Computed values

- AuNiPt3Sc [#160]: HSE06 density of states within about 0.4 eV of the Fermi level 0.427 states/eV per atom
- Bi2CaZn2 (10-11) surface [#164], 10.4 Å slab: HSE06 (remark: doubtful: it includes the strain energy of another functional's geometry) surface energy 0.3 J/m2
- Au2Y3Zn (110) surface [#123], 5.0 Å slab: HSE06 work function 3.4 eV
- Pt3S5Se, substitutional aluminum on the platinum site (Al_{Pt}) (next to 6 S) in a sheet, substitution level 1/9: vdW-DF2 (remark: doubtful: it includes the strain energy of another functional's geometry) substitution energy -1.4 eV